| compound | system | functional | remark | result |
|---|---|---|---|---|
| La0.8Al0.2O1.5–gallium nitride interface | - | DFT (r2SCAN) | a learned potential made the glass | insulator mass density ρ 5.614 g/cc; relative permittivity of the insulating film at optical frequencies 3.909 |
| crystalline HfAlN2 on amorphous ZrO2 | - | DFT (r2SCAN) | a learned potential made the glass | work function Φ of the detached electrode 3.438 eV; ideal work of separation with unrelaxed surfaces 3.931 J/m2 |
| I-42d MgSiAs2(101) on I-42d AgGaSe2(101), fit 3 | - | r2SCAN+rVV10 | this method missed its lab check | valence band offset (film relative to the substrate) -0.25 eV; conduction band offset (film relative to the substrate) 0.37 eV |
| interstitial F at the SiO2/4H-SiC(0001) interface | incorporated dose: 1.74x10^14 at/cm2 | hybrid DFT (HSE06) | a nearly equal site gives another shift; an idealized interface; this method failed its lab check | difference in dopant formation energy, interface minus bulk 4H-SiC -3.03 eV; dopant-induced potential step at the SiO2/SiC interface (positive when SiO2 bands rise relative to SiC) 0.00 eV |
| NiGa/3C-SiC(100) interface | - | r2SCAN with HSE06 band edges | this method failed its lab check | n-type Schottky barrier 0.91 eV; p-type Schottky barrier 1.31 eV |
| zirconia–crystalline Zr3HfN4 interface, with 2 interfacial O atoms per nm² | - | DFT (r2SCAN) | a learned potential made the glass; this method failed its lab check | effective work function (EWF) 3.599 eV |
| W(110) on YAlO3(001) (orthorhombic perovskite structure) | - | r2SCAN+rVV10 | - | interfacial spacing d 1.80 Å |
| Pt in place of Ti at the interface of Ti5Si3(0001) on Si(111) | 1.95×10¹⁴ per cm² | hybrid DFT (HSE06) | another sort of site lies lower; a lone dopant may differ; an idealized interface; the same calculation in r2SCAN failed its lab check | ΔΦBn (doped − undoped) -0.05 eV |
| Sc5Si3/silicon(111) interface, with segregated Ir | - | r2SCAN with HSE06 band edges | this method failed its lab check | n-type Schottky barrier 0.09 eV; p-type Schottky barrier 1.03 eV |
| TaB on H-terminated diamond(001) | - | DFT (r2SCAN) | - | interfacial energy γ 3.39 J/m2 |
| ruthenium aluminide/3C-SiC(110) interface | - | r2SCAN with HSE06 band edges | this method failed its lab check | n-type Schottky barrier 0.37 eV; p-type Schottky barrier 1.86 eV |
| crystalline Nb3HfC4 on amorphous HfO2 with 7 O/nm² between them | - | DFT (r2SCAN) | a learned potential made the glass; this method failed its lab check | effective work function (EWF) 3.962 eV |
| nickel disilicide/silicon(111) interface, with segregated As | - | r2SCAN with HSE06 band edges | this method failed its lab check | n-type Schottky barrier 0.02 eV; p-type Schottky barrier 1.09 eV |
| Pnma YScO3(100) on F-43m GaN(110) | - | r2SCAN+rVV10 | - | interfacial work of separation 2.18 J/m2; minimum atom–atom distance between film and substrate 1.85 Å; interfacial dipole shift -1.07 eV |
| molybdenum(110) on tantalum monoboride (111) (CrB type) | - | r2SCAN+rVV10 | - | interfacial work of separation 5.15 J/m2; adhesion energy Wad (capped at twice the metal's surface energy) 5.15 J/m2; equilibrium contact angle 58 deg; interfacial spacing d 1.88 Å |
| Fm-3m potassium hexachloroplatinate (111) on top of P-3m1 lanthanum oxide (0001) | - | r2SCAN+rVV10 | - | interfacial work of separation 0.56 J/m2; minimum atom–atom distance between film and substrate 2.57 Å; interfacial dipole shift -0.39 eV |
| epitaxial strontium zirconate on top of germanium(100), with 4 added O atoms | - | r2SCAN+rVV10 | not checked against measurements | out-of-plane electronic dielectric constant of the film 4.37 |
| R-3m barium hexafluorotitanate (01-12) deposited on F-43m cadmium sulfide (110) | - | r2SCAN+rVV10 with HSE06 band edges | - | valence band offset (film relative to the substrate) -4.04 eV; conduction band offset (film relative to the substrate) 0.48 eV |
| I4/mmm Pa(101) on Fm-3m Rb2Te(111) | - | r2SCAN+rVV10 | - | minimum atom–atom distance between film and substrate 3.35 Å; interfacial dipole shift 2.67 eV |
| P-6m2 tantalum nitride (11-20) on top of P21 HZO(102) [ferroelectric hafnia (210)] | - | r2SCAN+rVV10 | - | minimum atom–atom distance between film and substrate 1.97 Å; interfacial dipole shift 1.59 eV |
| aluminum/N-terminated diamond(100) interface | - | DFT (r2SCAN) | - | interfacial energy γ 1.97 J/m2 |
| Pm-3m LaPd3(100) on top of Fm-3m lithium iodide (100) | - | r2SCAN+rVV10 | this method failed a lab check: work of separation | interfacial work of separation 0.97 J/m2 |
| I41/amd hafnium silicate (110) on top of P42/mnm nickel fluoride (100) | - | r2SCAN+rVV10 | - | interfacial work of separation 2.16 J/m2; minimum atom–atom distance between film and substrate 2.00 Å; interfacial dipole shift 0.09 eV |
| Nb3Au/3C-SiC(110) interface | - | r2SCAN with HSE06 band edges | this method failed its lab check | n-type Schottky barrier 0.24 eV; p-type Schottky barrier 1.98 eV |
| cobalt(0001) on yttrium tantalate (010) (M′-fergusonite type) | - | r2SCAN+rVV10 | - | interfacial spacing d 2.08 Å |
| Pnnm platinum dioxide (110) on top of Pmn21 Cu2MgSiS4(110) | - | r2SCAN+rVV10 | - | interfacial work of separation 1.46 J/m2; minimum atom–atom distance between film and substrate 1.88 Å; interfacial dipole shift 1.89 eV |
| Ti(0001) on YB6(111) (calcium hexaboride structure) | - | r2SCAN+rVV10 | - | interfacial spacing d 1.59 Å |
| P63/mmc beryllium(0001) on top of I41/a BaAu2O4(110) | - | r2SCAN+rVV10 | this method failed a lab check: work of separation | interfacial work of separation 4.55 J/m2 |
| Pnnm nickel diantimonide (010) on top of P-3m1 Mg3Nb6O11(11-20) | - | r2SCAN+rVV10 | this method failed a lab check: work of separation | interfacial work of separation 1.10 J/m2 |
| Pm-3m ScPt(110) on top of Pbcn dimolybdenum carbide (010) | - | r2SCAN+rVV10 | - | interfacial work of separation 3.39 J/m2; minimum atom–atom distance between film and substrate 2.18 Å; Φ(film) − Φ(substrate) -0.46 eV |
| hafnium oxide–crystalline MoW interface, with 4.5 interfacial O atoms per nm² | - | DFT (r2SCAN) | a learned potential made the glass; this method failed its lab check | effective work function (EWF) 4.059 eV |
| amorphous Hf2P2O9 on GaN | - | DFT (r2SCAN) | a learned potential made the glass | insulator mass density ρ 4.495 g/cc; relative permittivity of the insulating film at optical frequencies 2.609 |